When Ba3Mn2O8 (space group R-3m) is calculated with r2SCAN+U, the volumetric mass density is 5.33 g/cm^3 and the signed distance to the hull of all other phases (positive above) is 0 meV per atom. Experimentally, it has a density of 5.25 g/cm³.
When Cs2AgBiBr6 (cesium silver bismuth bromide) (space group Fm-3m) is calculated with DFT (r2SCAN), the volumetric mass density is 4.83 g/cm^3, the signed distance to the hull of all other phases (positive above) is -12 meV per atom and the E_coh per atom is 2.76 eV atom⁻¹.
When Na3Cu7S7 (space group R3m) is calculated with DFT (r2SCAN), the heat of formation is -0.6 eV atom⁻¹.
When MnCo2B (manganese cobalt boride) (space group I-4) is calculated with DFT (r2SCAN), the volumetric mass density is 7.78 g/cm^3, the E_coh per atom is 4.87 eV atom⁻¹ and the DOS at E_F is 0.301 per eV per atom.
When RbAuSe2 (rubidium gold selenide) (space group P2/m) is calculated with r2SCAN+rVV10, the compression modulus is 25 GPa.
We ran DFT (r2SCAN) on Na2Bi2Ga2O7 (space group P-3) and found that its volumetric mass density is 5.79 g/cm^3, its signed distance to the hull of all other phases (positive above) is 44 meV per atom and its E_coh per atom is 4.20 eV atom⁻¹.
We ran DFT-PBE on HgS (mercury sulfide) (space group P6222) and found that its volumetric mass density is 8.08 g/cm^3, its signed distance to the hull of all other phases (positive above) is 109 meV per atom, its E_coh per atom is 1.66 eV atom⁻¹ and its DOS at E_F is 0.02 per eV per atom. Measurements on HgS (phase not stated) find a density of 7.73 g/cm³ and a cohesive energy of 398.3 kJ/mol (enthalpy of atomisation at 298 K).
We ran DFT (r2SCAN) on Pr2CoAlO6 (praseodymium cobalt aluminum oxide) (space group C2/m) and found that its volume per atom is 11 Å3/atom.
When RbAlW2O8 (space group P-1) is calculated with DD-r2SCANH with spin-orbit coupling, the computed band-gap energy is 7.2 eV.
When CuFeF5 (space group P-1) is calculated with r2SCAN+U, the volumetric mass density is 3.94 g/cm^3 and the signed distance to the hull of all other phases (positive above) is 25 meV per atom.
When K2PdBr3F3 (space group R3m) is calculated with r2SCAN+rVV10, the total magnetic moment per atom is 0.0 Bohr magnetons per atom.
When SmH2 (samarium hydride) (space group Fm-3m) is calculated with DFT (r2SCAN) (remark: 4f moments left out), the total magnetic moment per atom is 0.0 Bohr magnetons per atom.